Simulation summary

r2SCAN+rVV10 predicts that monoclinic (P21/c) HfO2 with Y on 6.25% of the cation sites, compensating vacancies on 1.56% of the O sites and uncompensated vacancies on 1.56% of the O sites (stress-free, one quasi-random Hf30Y2O62 cell) (remark: not checked against measurements) has a ⟨ε^S⟩, static relative permittivity of 17.4, an orientationally averaged ε$_∞$ of 4.72, a minimum principal value of the static relative permittivity tensor at fixed strain of 14.5, an intermediate principal low-frequency dielectric constant at constant strain, ionic plus electronic of 18.1 and a highest principal component of the static clamped-strain permittivity of 19.5.
HSE06 predicts that HfO$_2$ (polar orthorhombic Pca2₁) doped with Co on 3.12% of the cation sublattice and charge-balanced by vacancies on 1.56% of O sites (zero stress, one Hf$_{31}$CoO$_{63}$ special quasirandom structure (SQS)) has a ⟨ε^S⟩, static relative permittivity of 20.6, a static relative permittivity ε$_r$ along the long axis a at constant strain of 18.3, an ε$_{22}$^S (static) of 21.9 and a static dielectric tensor component ε$_{33}$ at fixed strain, with 3 along the polar axis c of 21.8.
r2SCAN+rVV10 gives HfO$_2$ in the polar orthorhombic Pca2_1 phase ((011) thin film under +1% biaxial strain) (remark: not checked against measurements) a ⟨ε^S⟩, static relative permittivity of 21.8, an ε$_⊥$ (static, normal to the film plane, fixed strain) of 22.5, an orientationally averaged ε$_∞$ of 4.73, a static relative permittivity ε$_r$ along the long axis a at constant strain of 19.4, an ε$_{22}$^S (static) of 23.6 and a static dielectric tensor component ε$_{33}$ at fixed strain, with 3 along the polar axis c of 22.5.
r2SCAN predicts that Er-doped m-ZrO$_2$ (P21/c), 6.25 cat% Er, with 1.56% compensating O vacancies (+2% biaxial strain relative to the polar phase's (111) plane, lowest-energy orientation for this phase, one Zr$_{30}$Er$_2$O$_{63}$ SQS cell) (remark: not checked against measurements) has a ⟨ε^S⟩, static relative permittivity of 21.1, a static permittivity normal to the film at fixed strain, with its long axis at about 55° to the film's normal, its twofold axis at about 55° to the film's normal and the normal within its obtuse angle of 21.6, an orientationally averaged ε$_∞$ of 4.91, a minimum principal value of the static relative permittivity tensor at fixed strain of 18.0, an intermediate principal low-frequency dielectric constant at constant strain, ionic plus electronic of 22.4 and a highest principal component of the static clamped-strain permittivity of 22.8.
LDA predicts that anatase-type TiO$_2$ with Ti-site co-doping by 4 Ga and 4 Sb per 8 formula units (stress-free P2/c cell, most stable atomic arrangement found, axes from the ideal anatase lattice (a ≤ b), evaluated for a single domain at 0 K with strain clamped) (remark: the same calculation in r2SCAN+rVV10 missed its lab check) has an average static dielectric constant of 10.4, a static relative permittivity along the a axis of 11.3, a static ε$_r$ along b of 11.3 and a static dielectric constant along c of 8.69.
PBEsol predicts that t-phase Hf$_{0.5}$Zr$_{0.5}$O$_2$ (P42/nmc) with 12.5% Tb (cation-site basis) and 3.12% compensating O vacancies (O-site basis) (zero stress, one Hf$_{14}$Zr$_{14}$Tb$_4$O$_{62}$ special quasirandom structure (SQS)) (remark: the same calculation in r2SCAN+rVV10 missed its lab check; the tetragonal cell is distorted, and is tetragonal only on average; nearer to cubic than to tetragonal) has a ⟨ε^S⟩, static relative permittivity of 32.0, a minimum principal value of the static relative permittivity tensor at fixed strain of 27.0, an intermediate principal low-frequency dielectric constant at constant strain, ionic plus electronic of 33.4 and a highest principal component of the static clamped-strain permittivity of 35.7.
r2SCAN gives monoclinic (P21/c) HfO2 with Ti on 6.25% of the cation sites (clamped to the polar phase's (001) plane at -2% biaxial strain, in its own lowest orientation, one quasi-random Hf30Ti2O64 cell) (remark: not checked against measurements) a ⟨ε^S⟩, static relative permittivity of 18.0, an ε$_⊥$ at constant strain (long axis ∥ film normal, twofold axis in the film plane) of 15.3, an orientationally averaged ε$_∞$ of 4.71, a minimum principal value of the static relative permittivity tensor at fixed strain of 14.7, an intermediate principal low-frequency dielectric constant at constant strain, ionic plus electronic of 19.3 and a highest principal component of the static clamped-strain permittivity of 20.1.
LDA predicts that rutile-phase TiO$_2$ containing 2 In and 1 Mo in place of Ti atoms per 8 formula units (lowest-energy configuration found, relaxed at zero stress, space group Imm2, ideal rutile axes a ≤ b, single domain, clamped, 0 K) (remark: the same calculation in r2SCAN+rVV10 missed its lab check; the cell is polar, so this may be a frozen ferroelectric's response; undoped rutile TiO2 comes out much too soft) has an average static dielectric constant of 59.6, a static relative permittivity along the a axis of 61.1, a static ε$_r$ along b of 61.1 and a static dielectric constant along c of 56.7.